Relaxed structures from a DFT study of interstitial Na at the 90° Shockley partial in Si (Fd-3m)

They can include metastable forms and reference structures, such as a clean host or a free molecule. Learned potentials proposed many of the starting structures, and made any amorphous part.

The defect in the dipole's cell (NaSi576, charge -1), relaxed in r2SCAN:
577
Lattice="18.8433 -18.9121 -0.0004 21.0148 18.9121 -0.0003 0 0 15.3992" pbc="T T T"
Si 16.464 -12.987 0.042
Si 23.091 -12.989 0.041
Si 18.678 -12.2 0.034
Si 25.262 -12.154 0.036
Si 11.927 -9.85 0.031
Si 7.474 -6.659 0.046
Si 9.705 -5.791 0.043
Si 26.252 9.054 0.003
Si 21.785 9.852 -0.002
Si 28.492 9.853 0.03
Si 15.168 12.173 0.028
Si 21.754 12.212 0.034
Si 17.341 13.008 0.034
Si 23.97 12.999 0.043
Si 21.026 -16.15 0.097
Si 16.569 -15.345 0.084
Si 9.696 -3.375 0.064
Si 31.775 -2.891 0.114
Si 5.071 -2.748 0.1
Si 35.375 2.761 0.11
Si 8.653 2.899 0.126
Si 30.677 3.405 0.135
Si 4.355 3.571 0.096
Si 30.706 5.811 0.055
Si 32.945 6.664 0.052
Si 17.242 15.362 0.081
Si 23.875 15.358 0.083
Si 19.422 16.164 0.084
Si 4.752 -0.391 0.247
Si 37.96 -0.389 0.155
Si 2.499 0.405 0.175
Si 35.706 0.407 0.213
Si 31.287 -0.625 0.524
Si 9.096 0.62 0.527
Si 11.361 0.629 1.425
Si 29.042 -0.602 1.507
Si 15.737 -0.396 1.698
Si 24.66 0.403 1.74
Si 26.429 -3.582 1.825
Si 13.147 -3.475 1.824
Si 19.897 -3.54 1.837
Si 28.641 -2.891 1.807
Si 15.446 -2.742 1.823
Si 22.132 -2.733 1.833
Si 22.4 -0.382 1.784
Si 17.995 0.396 1.767
Si 18.28 2.745 1.825
Si 24.958 2.749 1.845
Si 11.78 2.911 1.785
Si 13.993 3.598 1.807
Si 20.515 3.552 1.842
Si 14.055 5.936 1.846
Si 15.295 -9.84 1.926
Si 21.949 -9.843 1.919
Si 28.523 -9.793 1.87
Si 17.526 -9.055 1.916
Si 24.144 -9.034 1.911
Si 30.736 -6.78 1.867
Si 17.559 -6.692 1.877
Si 24.164 -6.691 1.874
Si 13.083 -5.856 1.878
Si 19.791 -5.899 1.872
Si 26.368 -5.92 1.855
Si 27.256 3.479 1.856
Si 20.627 5.911 1.875
Si 27.33 5.86 1.892
Si 16.26 6.705 1.868
Si 22.86 6.701 1.885
Si 9.691 6.803 1.862
Si 16.282 9.048 1.904
Si 22.896 9.064 1.92
Si 11.906 9.815 1.869
Si 25.128 9.847 1.931
Si 18.477 9.858 1.916
Si 17.708 -16.141 2.013
Si 19.903 -15.348 2.009
Si 13.094 -13.019 1.978
Si 19.794 -12.993 1.964
Si 15.32 -12.211 1.96
Si 21.99 -12.197 1.959
Si 10.811 -9.027 1.958
Si 10.826 -6.623 1.957
Si 32.918 -5.978 1.959
Si 6.318 -5.887 1.977
Si 32.861 -3.65 2.023
Si 6.248 -3.515 2.013
Si 34.99 -2.753 2.015
Si 8.468 -2.65 2.025
Si 31.961 2.654 2.038
Si 5.45 2.77 2.031
Si 34.18 3.523 2.013
Si 7.576 3.664 2.039
Si 7.513 5.996 1.968
Si 29.586 6.636 1.969
Si 29.604 9.037 1.96
Si 18.441 12.213 1.954
Si 25.106 12.218 1.963
Si 20.64 13.005 1.963
Si 20.538 15.361 2.003
Si 22.736 16.153 2.012
Si 1.426 -0.397 2.088
Si 39.035 0.411 2.075
Si 34.639 -0.403 2.153
Si 5.816 0.423 2.198
Si 32.359 0.316 2.34
Si 8.093 -0.311 2.385
Si 12.373 -0.305 3.421
Si 28.032 0.302 3.503
Si 25.737 -0.389 3.647
Si 14.664 0.406 3.597
Si 25.422 -2.734 3.744
Si 12.024 -2.647 3.74
Si 19.07 -0.398 3.699
Si 21.321 0.41 3.709
Si 14.997 2.75 3.725
Si 10.78 3.76 3.735
Si 18.64 -9.842 3.846
Si 25.229 -9.821 3.84
Si 14.167 -9.052 3.847
Si 20.854 -9.047 3.839
Si 27.425 -9.043 3.797
Si 14.196 -6.67 3.807
Si 20.884 -6.689 3.801
Si 27.425 -6.723 3.783
Si 29.643 -6.041 3.782
Si 16.45 -5.903 3.797
Si 23.098 -5.883 3.795
Si 29.648 -3.735 3.754
Si 16.549 -3.54 3.754
Si 23.201 -3.526 3.762
Si 18.809 -2.751 3.757
Si 28.386 2.648 3.768
Si 21.598 2.761 3.765
Si 17.217 3.541 3.753
Si 23.858 3.548 3.772
Si 17.323 5.898 3.79
Si 23.964 5.911 3.807
Si 10.784 6.065 3.775
Si 13.002 6.743 3.776
Si 19.537 6.702 3.803
Si 26.219 6.676 3.82
Si 13.004 9.063 3.795
Si 19.57 9.061 3.838
Si 15.202 9.834 3.834
Si 21.785 9.853 3.848
Si 21.018 -16.151 3.941
Si 16.561 -15.35 3.926
Si 16.462 -12.991 3.889
Si 23.09 -12.99 3.89
Si 18.676 -12.202 3.882
Si 25.261 -12.154 3.886
Si 11.928 -9.854 3.88
Si 7.473 -6.654 3.898
Si 9.704 -5.789 3.894
Si 9.696 -3.373 3.914
Si 5.071 -2.748 3.95
Si 35.365 2.757 3.943
Si 30.72 3.373 3.92
Si 4.35 3.57 3.944
Si 30.714 5.79 3.895
Si 32.946 6.659 3.896
Si 26.251 9.056 3.853
Si 28.49 9.86 3.883
Si 15.17 12.166 3.876
Si 21.754 12.213 3.883
Si 17.342 13.005 3.884
Si 23.97 12.999 3.893
Si 17.245 15.357 3.931
Si 23.874 15.359 3.931
Si 19.423 16.163 3.933
Si 31.78 -2.875 3.953
Si 37.966 -0.389 4.001
Si 2.495 0.404 4.022
Si 8.655 2.899 3.975
Si 4.749 -0.391 4.097
Si 35.716 0.404 4.053
Si 31.322 -0.592 4.302
Si 9.096 0.62 4.376
Si 11.362 0.63 5.276
Si 29.082 -0.59 5.371
Si 15.738 -0.396 5.548
Si 22.394 -0.382 5.63
Si 17.997 0.396 5.616
Si 24.651 0.404 5.584
Si 11.78 2.911 5.636
Si 28.523 -9.794 5.718
Si 30.736 -6.783 5.715
Si 17.558 -6.693 5.727
Si 24.165 -6.689 5.723
Si 13.083 -5.857 5.727
Si 19.79 -5.9 5.722
Si 26.37 -5.916 5.705
Si 26.436 -3.576 5.675
Si 13.147 -3.476 5.674
Si 19.897 -3.541 5.686
Si 28.65 -2.88 5.658
Si 15.446 -2.742 5.673
Si 22.131 -2.733 5.682
Si 18.28 2.745 5.676
Si 24.96 2.749 5.69
Si 27.261 3.479 5.693
Si 13.992 3.598 5.658
Si 20.515 3.552 5.692
Si 14.055 5.937 5.697
Si 20.627 5.911 5.725
Si 27.331 5.859 5.739
Si 16.26 6.706 5.72
Si 22.86 6.701 5.735
Si 9.691 6.802 5.711
Si 11.906 9.813 5.718
Si 13.094 -13.023 5.823
Si 19.793 -12.993 5.812
Si 15.32 -12.212 5.807
Si 21.989 -12.196 5.808
Si 15.295 -9.842 5.775
Si 21.95 -9.842 5.768
Si 17.526 -9.056 5.765
Si 10.812 -9.03 5.805
Si 24.145 -9.033 5.76
Si 10.826 -6.624 5.807
Si 32.918 -5.982 5.803
Si 6.318 -5.886 5.829
Si 7.513 5.995 5.816
Si 29.589 6.628 5.805
Si 29.606 9.032 5.806
Si 16.282 9.05 5.757
Si 22.896 9.064 5.769
Si 25.128 9.847 5.782
Si 18.477 9.858 5.767
Si 18.441 12.212 5.805
Si 25.106 12.218 5.813
Si 20.64 13.005 5.813
Si 17.706 -16.143 5.856
Si 19.901 -15.349 5.856
Si 32.861 -3.656 5.856
Si 6.247 -3.514 5.863
Si 34.99 -2.756 5.862
Si 8.468 -2.649 5.875
Si 1.425 -0.398 5.939
Si 39.035 0.411 5.924
Si 31.962 2.65 5.862
Si 5.45 2.77 5.877
Si 34.18 3.518 5.854
Si 7.576 3.664 5.886
Si 20.538 15.36 5.852
Si 22.736 16.153 5.862
Si 34.649 -0.404 5.992
Si 5.816 0.423 6.047
Si 32.375 0.314 6.145
Si 8.093 -0.311 6.234
Si 12.373 -0.305 7.271
Si 28.001 0.307 7.333
Si 14.664 0.405 7.447
Si 19.071 -0.398 7.549
Si 25.718 -0.386 7.494
Si 27.422 -9.049 7.646
Si 27.419 -6.731 7.632
Si 29.636 -6.058 7.631
Si 16.45 -5.904 7.646
Si 23.097 -5.883 7.644
Si 29.638 -3.757 7.599
Si 16.549 -3.54 7.604
Si 23.2 -3.527 7.61
Si 18.809 -2.751 7.607
Si 25.419 -2.733 7.592
Si 12.024 -2.648 7.59
Si 21.321 0.41 7.56
Si 28.371 2.648 7.614
Si 14.997 2.749 7.575
Si 21.601 2.761 7.614
Si 17.217 3.54 7.603
Si 23.863 3.547 7.62
Si 10.778 3.761 7.585
Si 17.323 5.897 7.641
Si 10.783 6.066 7.625
Si 13.002 6.744 7.626
Si 13.004 9.065 7.645
Si 16.463 -12.99 7.736
Si 23.09 -12.99 7.739
Si 18.677 -12.201 7.731
Si 25.26 -12.156 7.735
Si 11.928 -9.856 7.728
Si 18.64 -9.842 7.695
Si 25.227 -9.824 7.689
Si 14.167 -9.053 7.695
Si 20.854 -9.047 7.688
Si 7.474 -6.659 7.747
Si 14.196 -6.671 7.656
Si 20.884 -6.689 7.651
Si 9.704 -5.791 7.743
Si 30.702 3.383 7.729
Si 30.711 5.795 7.738
Si 23.966 5.91 7.656
Si 19.537 6.702 7.653
Si 26.221 6.673 7.668
Si 32.946 6.656 7.741
Si 19.57 9.061 7.688
Si 26.252 9.054 7.702
Si 15.2 9.841 7.686
Si 21.785 9.852 7.698
Si 28.492 9.854 7.731
Si 15.167 12.175 7.729
Si 21.754 12.211 7.732
Si 17.341 13.006 7.735
Si 23.97 12.999 7.743
Si 21.024 -16.151 7.784
Si 16.564 -15.349 7.771
Si 9.696 -3.374 7.764
Si 31.772 -2.913 7.786
Si 5.071 -2.748 7.8
Si 35.371 2.753 7.783
Si 8.653 2.899 7.825
Si 4.354 3.57 7.791
Si 17.244 15.359 7.779
Si 23.875 15.358 7.781
Si 19.424 16.162 7.783
Si 4.751 -0.391 7.946
Si 37.964 -0.391 7.851
Si 2.498 0.405 7.87
Si 35.711 0.4 7.901
Si 31.221 -0.647 8.008
Si 9.096 0.621 8.226
Si 11.361 0.63 9.125
Si 29.031 -0.596 9.198
Si 15.738 -0.396 9.398
Si 24.645 0.405 9.437
Si 26.43 -3.581 9.523
Si 13.147 -3.476 9.524
Si 19.896 -3.541 9.536
Si 28.643 -2.888 9.5
Si 15.446 -2.743 9.522
Si 22.131 -2.733 9.532
Si 22.391 -0.382 9.483
Si 17.997 0.395 9.467
Si 18.281 2.745 9.525
Si 24.961 2.749 9.542
Si 11.779 2.911 9.485
Si 27.264 3.477 9.547
Si 13.992 3.598 9.507
Si 20.516 3.551 9.541
Si 14.055 5.937 9.546
Si 15.293 -9.843 9.624
Si 21.95 -9.841 9.618
Si 28.523 -9.793 9.569
Si 17.526 -9.056 9.615
Si 24.145 -9.034 9.609
Si 30.736 -6.781 9.566
Si 17.557 -6.693 9.576
Si 24.163 -6.691 9.573
Si 13.083 -5.858 9.577
Si 19.79 -5.9 9.571
Si 26.367 -5.92 9.554
Si 20.627 5.91 9.575
Si 27.331 5.857 9.59
Si 16.259 6.707 9.569
Si 22.861 6.701 9.585
Si 9.691 6.803 9.562
Si 16.281 9.051 9.607
Si 22.896 9.063 9.619
Si 11.907 9.815 9.569
Si 25.129 9.846 9.631
Si 18.477 9.858 9.617
Si 17.726 -16.141 9.691
Si 19.917 -15.345 9.701
Si 13.089 -13.026 9.673
Si 19.796 -12.99 9.661
Si 15.32 -12.216 9.654
Si 21.992 -12.195 9.657
Si 10.812 -9.031 9.654
Si 10.826 -6.625 9.656
Si 32.914 -5.967 9.657
Si 6.319 -5.888 9.677
Si 32.855 -3.634 9.716
Si 6.248 -3.515 9.713
Si 34.992 -2.752 9.713
Si 8.468 -2.65 9.724
Si 31.924 2.626 9.655
Si 5.448 2.77 9.728
Si 34.192 3.513 9.695
Si 7.574 3.664 9.737
Si 7.513 5.996 9.667
Si 29.592 6.619 9.658
Si 29.608 9.026 9.657
Si 18.44 12.213 9.655
Si 25.106 12.217 9.663
Si 20.641 13.002 9.662
Si 20.54 15.357 9.699
Si 22.738 16.152 9.712
Si 1.432 -0.398 9.788
Si 34.621 -0.404 9.831
Si 39.044 0.412 9.767
Si 32.24 0.194 9.862
Si 5.816 0.423 9.897
Si 8.093 -0.311 10.084
Si 12.373 -0.305 11.121
Si 27.999 0.303 11.18
Si 25.716 -0.389 11.344
Si 14.664 0.405 11.297
Si 29.641 -3.74 11.449
Si 25.419 -2.736 11.441
Si 12.024 -2.648 11.44
Si 19.07 -0.399 11.401
Si 21.319 0.41 11.412
Si 14.997 2.749 11.424
Si 10.778 3.76 11.435
Si 18.647 -9.83 11.545
Si 25.228 -9.821 11.539
Si 14.167 -9.054 11.545
Si 20.86 -9.041 11.538
Si 27.424 -9.045 11.496
Si 14.196 -6.672 11.506
Si 20.886 -6.685 11.501
Si 27.423 -6.726 11.482
Si 29.641 -6.045 11.481
Si 16.45 -5.904 11.496
Si 23.098 -5.882 11.494
Si 16.548 -3.541 11.454
Si 23.199 -3.526 11.46
Si 18.808 -2.751 11.457
Si 28.378 2.642 11.467
Si 21.6 2.76 11.464
Si 17.218 3.54 11.452
Si 23.861 3.547 11.47
Si 17.323 5.897 11.49
Si 23.965 5.91 11.506
Si 10.783 6.066 11.475
Si 13.002 6.744 11.476
Si 19.537 6.701 11.503
Si 26.221 6.674 11.518
Si 13.004 9.064 11.496
Si 19.57 9.06 11.538
Si 15.2 9.842 11.535
Si 21.785 9.852 11.548
Si 21.021 -16.151 11.64
Si 16.664 -15.306 11.628
Si 16.477 -12.959 11.588
Si 23.09 -12.989 11.59
Si 18.692 -12.185 11.582
Si 25.261 -12.155 11.585
Si 11.927 -9.856 11.577
Si 7.474 -6.659 11.597
Si 9.705 -5.791 11.592
Si 9.696 -3.374 11.613
Si 5.071 -2.748 11.65
Si 35.494 2.833 11.646
Si 30.718 3.354 11.614
Si 4.351 3.57 11.643
Si 30.717 5.777 11.59
Si 32.944 6.655 11.592
Si 26.252 9.054 11.552
Si 28.492 9.853 11.58
Si 15.165 12.177 11.577
Si 21.754 12.212 11.583
Si 17.34 13.007 11.585
Si 23.97 12.998 11.593
Si 17.242 15.361 11.632
Si 23.875 15.358 11.631
Si 19.427 16.149 11.633
Si 31.772 -2.881 11.657
Si 37.999 -0.404 11.699
Si 2.497 0.405 11.723
Si 35.767 0.403 11.748
Si 8.653 2.899 11.675
Si 4.751 -0.391 11.797
Na 33.276 1.495 11.789
Si 31.266 -0.61 12
Si 9.096 0.621 12.076
Si 29.036 -0.6 13.042
Si 11.361 0.629 12.975
Si 15.738 -0.396 13.248
Si 22.393 -0.382 13.335
Si 17.997 0.395 13.317
Si 24.648 0.404 13.288
Si 11.779 2.911 13.335
Si 28.523 -9.793 13.419
Si 30.736 -6.779 13.415
Si 17.559 -6.69 13.427
Si 24.164 -6.69 13.423
Si 13.083 -5.858 13.426
Si 19.791 -5.899 13.422
Si 26.368 -5.92 13.404
Si 26.428 -3.582 13.373
Si 13.147 -3.477 13.373
Si 19.897 -3.54 13.387
Si 28.64 -2.89 13.354
Si 15.446 -2.743 13.372
Si 22.131 -2.733 13.382
Si 18.281 2.744 13.375
Si 24.96 2.749 13.392
Si 27.262 3.478 13.395
Si 13.992 3.598 13.357
Si 20.516 3.551 13.391
Si 14.055 5.937 13.396
Si 20.627 5.91 13.424
Si 27.33 5.857 13.439
Si 16.26 6.706 13.418
Si 22.861 6.701 13.435
Si 9.691 6.803 13.412
Si 11.907 9.816 13.419
Si 13.093 -13.001 13.527
Si 19.796 -12.989 13.515
Si 15.326 -12.206 13.512
Si 21.992 -12.195 13.509
Si 15.296 -9.836 13.476
Si 21.951 -9.841 13.468
Si 17.528 -9.053 13.466
Si 10.812 -9.031 13.504
Si 24.145 -9.034 13.46
Si 10.826 -6.625 13.505
Si 32.916 -5.971 13.508
Si 6.319 -5.888 13.526
Si 7.513 5.996 13.517
Si 29.591 6.618 13.505
Si 29.608 9.025 13.504
Si 16.281 9.051 13.455
Si 22.896 9.063 13.469
Si 25.129 9.846 13.48
Si 18.477 9.858 13.466
Si 18.44 12.213 13.505
Si 25.107 12.217 13.513
Si 20.64 13.003 13.513
Si 17.728 -16.14 13.577
Si 19.918 -15.345 13.563
Si 32.855 -3.639 13.57
Si 6.248 -3.515 13.562
Si 34.987 -2.746 13.563
Si 8.468 -2.65 13.574
Si 1.43 -0.398 13.641
Si 39.04 0.411 13.632
Si 5.448 2.771 13.579
Si 34.202 3.548 13.588
Si 7.575 3.664 13.587
Si 20.54 15.358 13.556
Si 22.738 16.152 13.563
Si 34.623 -0.395 13.712
Si 5.816 0.423 13.747
Si 31.905 2.698 13.676
Si 8.093 -0.311 13.934
Si 32.267 0.278 13.951
Si 12.372 -0.306 14.97
Si 28.019 0.304 15.033
Si 14.663 0.405 15.147
Si 25.729 -0.389 15.192
Si 27.425 -9.045 15.347
Si 27.423 -6.726 15.332
Si 29.642 -6.046 15.332
Si 16.45 -5.903 15.347
Si 23.098 -5.884 15.344
Si 29.641 -3.741 15.301
Si 16.549 -3.54 15.304
Si 23.199 -3.527 15.31
Si 18.809 -2.75 15.308
Si 25.419 -2.736 15.292
Si 12.024 -2.648 15.29
Si 19.071 -0.398 15.251
Si 21.322 0.41 15.263
Si 28.363 2.649 15.323
Si 14.997 2.749 15.274
Si 21.6 2.761 15.314
Si 17.217 3.54 15.301
Si 23.862 3.547 15.321
Si 10.778 3.76 15.285
Si 17.323 5.897 15.339
Si 10.783 6.066 15.325
Si 13.001 6.744 15.325
Si 13.003 9.065 15.345
Si 18.641 -9.84 15.396
Si 25.229 -9.821 15.39
Si 14.168 -9.05 15.397
Si 20.855 -9.046 15.388
Si 14.196 -6.669 15.357
Si 20.884 -6.688 15.351
Si 23.965 5.91 15.356
Si 19.537 6.702 15.352
Si 26.221 6.674 15.369
Si 19.57 9.06 15.387
Si 15.201 9.839 15.384
